First-principles data

Calculations on the reaction O-Nb(OEt)4* + H2O → O-Nb(OH)(OEt)3* + EtOH (co-reactant's ligand exchange; following O-H* + Nb(OEt)5 → O-Nb(OEt)4* + EtOH; the grafted Nb is bonded to one O and one OH of the surface) on α-cristobalite SiO2(101) with 4.9 single silanols per nm² (1.63 nm² cell) with r2SCAN+rVV10 yield a lower bound on the magnitude of the unstable-mode frequency at the transition state of 318 cm^-1.

Calculations on the reaction Bi(CH3)3(g) → Bi(CH3)2* + CH3* (dissociative adsorption; Bi(CH3)2 goes to the P atom and CH3 to the In atom) at two bonded surface atoms (bare In and bare P) on clean InP(110) (1.47 nm² cell) with r2SCAN+rVV10 (remark: so low a frequency is only rough) yield a lower bound on the magnitude of the unstable-mode frequency at the transition state of 126 cm^-1.

With r2SCAN+rVV10, we obtain for the reaction Si2H6(g) → SiH3* + SiH3* (dissociative adsorption; SiH3 goes to the Al adatom and SiH3 to the Al rest atom) at an adatom and the nearest rest atom (bare Al and bare Al) on clean AlN(0001)-2×2 with Al adatoms (1.00 nm² cell) (remark: the saddle may be that of another motion; so low a frequency is only rough) a lower bound on the magnitude of the unstable-mode frequency at the transition state of 125 cm^-1.

With r2SCAN+rVV10, we obtain for the reaction GeH3SiH3(g) + H* → SiH3* + GeH4(g) (exchange with a surface group; the molecule's Si atom gives one of its own H atoms to the leaving group, and takes the surface's) at a surface Si atom on H-covered Si(001)-2×1 (2.36 nm² cell) (remark: so low a frequency is only rough) a lower bound on the magnitude of the unstable-mode frequency at the transition state of 95 cm^-1.

With r2SCAN+rVV10, we obtain for the etch step *Zn + *SH + HF(g) + H2O(g) → *Zn-F + H2O(g) + H2S(g) (HF turning SH into H2S, with H2O as the proton's relay) on sphalerite-structure ZnS(110), one H2S for every top Zn, with one third split into SH plus H (1.22 nm^2 surface supercell) (remark: the reference surface relaxed to a lower form) an ω_imag at the TS, lower bound on its absolute value of 80 cm^-1.

With r2SCAN+rVV10, we obtain for the etch step (*Si)2Si(OH)2 + H2O(g) + H2O(g) → (*Si)Si(OH)3 + *SiH + H2O(g) (H2O breaking the Si-Si back bond, with a second H2O as the proton's relay; once the site has reacted with 1 H2O) on Si0.5Ge0.5(100)-2×1 with one H saturating the dangling bond of each dimer atom (reactant geometry at Si: r(Si–O) = 1.64, 1.65 Å and r(Si–Si) = 2.36, 2.36 Å, scissile bond 2.36 Å, A_cell = 1.22 nm²) (remark: one random arrangement of the alloy; so low a frequency is only rough) a lower bound on the wavenumber of the unstable (imaginary) mode at the TS of 111 cm^-1.

With r2SCAN+rVV10, we obtain for the etch step *Zr + *OH + HI(g) → *Zr-I + H2O(g) (HI turning OH into H2O) on hydroxylated (001) surface of monoclinic ZrO2, with bridging OH at 7.5 nm⁻² (supercell cross-section 1.07 nm²) (remark: so low a frequency is only rough) a lower bound on the wavenumber of the unstable (imaginary) mode at the TS of 93 cm^-1.

Calculations on the etch step (*Ge)3GeF + H2O(g) + H2O(g) → (*Ge)3Ge(OH) + HF(g) + H2O(g) (H2O replacing F, with a second H2O as the proton's relay) on Ge(111), with one F on each top Ge atom (1.25 nm² cell) with r2SCAN+rVV10 yield an ω_imag at the TS, lower bound on its absolute value of 117 cm^-1.